Simulation summary

Compound & Case & Functional & Remark & net magnetization [Bohr magnetons per atom] \\
\hline
VPBr & 2D slab, +1% biaxial strain in its plane & DFT-LDA & doubtful: the smearing may have much effect on the result & 0.00 \\